crystal	symmetry	system	method	remark	total energy per atom referenced to zero strain [meV atom⁻¹]	average in-plane stress (tensile positive) [GPa]
AgNCO	#63	(100) plane strained biaxially by +2%, remaining dimensions unchanged	DFT (LDA)	doubtful: it relaxed to a cell whose proportions differ from the given one's by over 8%	5.213	2.859